{"formula": "SrLaPd2As2", "sg": "P-3m1", "xc": "mTASK", "density of states within about 0.2 eV of the Fermi level [states/eV per atom]": 0.206}
{"formula": "Cs4PtO4", "sg": "C2/m", "case": "(010) surface, 9.9 Å film", "xc": "DFT (LDA)", "density of states within about 0.2 eV of the Fermi level [states/eV per atom]": 1.242}
{"formula": "AlLa2Mg(110) surface", "sg": "P4/mmm, no. 123", "case": "8.0 Å film", "xc": "DFT (LDA)", "remark": "doubtful: the cells may differ in a second way, such as a distortion that only some of them made, so their differences needn't come from the stated change", "density of states within about 0.2 eV of the Fermi level [states/eV per atom]": 1.024}
{"formula": "Ga2InSn(100) surface", "sg": "P4/nmm, no. 129", "case": "9.8 Å film", "xc": "DFT-HSE06", "density of states within about 0.2 eV of the Fermi level [states/eV per atom]": 0.410}